Simulation summary

r2SCAN+rVV10 predicts that amorphous La60Ti25Zr10Ta5 oxide (remark: a learned potential made the glass) has a density of 5.80 g/cm³. r2SCAN+rVV10 predicts that a-ITO (In:Sn = 52:48) (remark: a learned potential made the glass) has a density of 6.740 g/cm³, a Young's modulus of 117.605 GPa, a mean coordination of the cations of 5.744, a mean bond length of 2.112 Å and a formation energy of -1.772 eV/atom.